DFT results

* EuH2 in Pnma: r²SCAN+U, with Eu²⁺ and U = 5 eV r2SCAN+U energy of the lowest unoccupied 4f state 11.2 eV, highest filled 4f level in r2SCAN+U 1.0 eV
* Eu2SF2 in P-3m1: r²SCAN+U, with Eu²⁺ and U = 5 eV r2SCAN+U energy of the lowest unoccupied 4f state 11.9 eV, highest filled 4f level in r2SCAN+U 1.4 eV
* Eu2SiS4 in P21/m: r²SCAN+U, with Eu²⁺ and U = 5 eV r2SCAN+U energy of the lowest unoccupied 4f state 9.7 eV, highest filled 4f level in r2SCAN+U -0.4 eV
* CuPt4Eu in P-6m2: r²SCAN+U, with Eu²⁺ and U = 5 eV r2SCAN+U energy of the lowest unoccupied 4f state 9.3 eV, highest filled 4f level in r2SCAN+U -0.8 eV
* CaEuC2O6 in Pmn21: r²SCAN+U, with Eu²⁺ and U = 5 eV r2SCAN+U energy of the lowest unoccupied 4f state 13.0 eV, highest filled 4f level in r2SCAN+U 2.3 eV
* EuTeS3 in P21/m: r²SCAN+U, with Eu²⁺ and U = 5 eV r2SCAN+U energy of the lowest unoccupied 4f state 9.9 eV, highest filled 4f level in r2SCAN+U -0.4 eV
* EuH2P2O5 in Amm2: r²SCAN+U, with Eu²⁺ and U = 5 eV r2SCAN+U energy of the lowest unoccupied 4f state 13.3 eV, highest filled 4f level in r2SCAN+U 2.7 eV
* GaPd2Eu in Cmcm: r²SCAN+U, with Eu²⁺ and U = 5 eV r2SCAN+U energy of the lowest unoccupied 4f state 8.9 eV, highest filled 4f level in r2SCAN+U -1.4 eV
* RbLaEuF6 in P3: r²SCAN+U, with Eu²⁺ and U = 5 eV r2SCAN+U energy of the lowest unoccupied 4f state 15.5 eV, highest filled 4f level in r2SCAN+U 4.4 eV
* Be2EuSi2O7 in C2: r²SCAN+U, with Eu²⁺ and U = 5 eV r2SCAN+U energy of the lowest unoccupied 4f state 12.8 eV, highest filled 4f level in r2SCAN+U 2.1 eV
* EuSO4 in Cmcm: r²SCAN+U, with Eu²⁺ and U = 5 eV r2SCAN+U energy of the lowest unoccupied 4f state 13.5 eV, highest filled 4f level in r2SCAN+U 2.6 eV
* EuSiF6 in R-3: r²SCAN+U, with Eu²⁺ and U = 5 eV r2SCAN+U energy of the lowest unoccupied 4f state 15.1 eV, highest filled 4f level in r2SCAN+U 4.1 eV
* EuTlCl3 in R-3c: r²SCAN+U, with Eu²⁺ and U = 5 eV r2SCAN+U energy of the lowest unoccupied 4f state 12.0 eV, highest filled 4f level in r2SCAN+U 1.8 eV
* EuNaPO4 in Ama2: r²SCAN+U, with Eu²⁺ and U = 5 eV r2SCAN+U energy of the lowest unoccupied 4f state 12.6 eV, highest filled 4f level in r2SCAN+U 2.2 eV
* EuH4B2O2 in P1: r²SCAN+U, with Eu²⁺ and U = 5 eV r2SCAN+U energy of the lowest unoccupied 4f state 11.8 eV, highest filled 4f level in r2SCAN+U 1.3 eV
* Eu4CaBr4F6 in I4/mmm: r²SCAN+U, with Eu²⁺ and U = 5 eV r2SCAN+U energy of the lowest unoccupied 4f state 12.7 eV, highest filled 4f level in r2SCAN+U 1.9 eV
* EuIBr in P3m1: r²SCAN+U, with Eu²⁺ and U = 5 eV r2SCAN+U energy of the lowest unoccupied 4f state 11.1 eV, highest filled 4f level in r2SCAN+U 0.7 eV
* KEuPSe4 in P21/m: r²SCAN+U, with Eu²⁺ and U = 5 eV r2SCAN+U energy of the lowest unoccupied 4f state 10.0 eV, highest filled 4f level in r2SCAN+U -0.3 eV
* EuHfB2O6 in R-3: r²SCAN+U, with Eu²⁺ and U = 5 eV r2SCAN+U energy of the lowest unoccupied 4f state 13.1 eV, highest filled 4f level in r2SCAN+U 2.3 eV
* EuTe in P63/mmc: r²SCAN+U, with Eu²⁺ and U = 5 eV r2SCAN+U energy of the lowest unoccupied 4f state 9.3 eV, highest filled 4f level in r2SCAN+U -1.1 eV
* rock-salt EuSe in Fm-3m: r²SCAN+U, with Eu²⁺ and U = 5 eV r2SCAN+U energy of the lowest unoccupied 4f state 10.7 eV, highest filled 4f level in r2SCAN+U 0.4 eV
* EuBe3O4 in P-62c: r²SCAN+U, with Eu²⁺ and U = 5 eV r2SCAN+U energy of the lowest unoccupied 4f state 12.6 eV, highest filled 4f level in r2SCAN+U 1.9 eV
* ZnEu2H4Cl2 in C2: r²SCAN+U, with Eu²⁺ and U = 5 eV r2SCAN+U energy of the lowest unoccupied 4f state 10.9 eV, highest filled 4f level in r2SCAN+U 0.5 eV
* LiEuYF6 in P312: r²SCAN+U, with Eu²⁺ and U = 5 eV r2SCAN+U energy of the lowest unoccupied 4f state 15.4 eV, highest filled 4f level in r2SCAN+U 4.6 eV
* BeEuCaO3 in C2/m: r²SCAN+U, with Eu²⁺ and U = 5 eV r2SCAN+U energy of the lowest unoccupied 4f state 12.1 eV, highest filled 4f level in r2SCAN+U 1.3 eV
* Eu2TeI2 in P-3m1: r²SCAN+U, with Eu²⁺ and U = 5 eV r2SCAN+U energy of the lowest unoccupied 4f state 9.6 eV, highest filled 4f level in r2SCAN+U -0.6 eV
* Eu2CoH6Cl in R-3m: r²SCAN+U, with Eu²⁺ and U = 5 eV r2SCAN+U energy of the lowest unoccupied 4f state 10.8 eV, highest filled 4f level in r2SCAN+U 0.6 eV
* Eu2BrClF2 in P4/nmm: r²SCAN+U, with Eu²⁺ and U = 5 eV r2SCAN+U energy of the lowest unoccupied 4f state 12.5 eV, highest filled 4f level in r2SCAN+U 1.9 eV
* YEuF5 in P4/nbm: r²SCAN+U, with Eu²⁺ and U = 5 eV r2SCAN+U energy of the lowest unoccupied 4f state 14.8 eV, highest filled 4f level in r2SCAN+U 3.8 eV
* Eu(OCN)2 in Fdd2: r²SCAN+U, with Eu²⁺ and U = 5 eV r2SCAN+U energy of the lowest unoccupied 4f state 13.1 eV, highest filled 4f level in r2SCAN+U 2.2 eV
* OsEu2H6 in I4/mmm: r²SCAN+U, with Eu²⁺ and U = 5 eV r2SCAN+U energy of the lowest unoccupied 4f state 9.7 eV, highest filled 4f level in r2SCAN+U -0.5 eV
* Eu(N3)F in Cmcm: r²SCAN+U, with Eu²⁺ and U = 5 eV r2SCAN+U energy of the lowest unoccupied 4f state 12.6 eV, highest filled 4f level in r2SCAN+U 2.0 eV